orthorhombic Ca2LaAu3 in Cmmm, no. 65
functional: r2SCAN meta-GGA
absorption cross section per particle volume (C_abs/V) for a small sphere immersed in water, 400 to 700 nm: 39 μm²/μm³
absorption cross section per particle volume (C_abs/V) for a small sphere immersed in water, 700 to 1350 nm: 5.5 μm²/μm³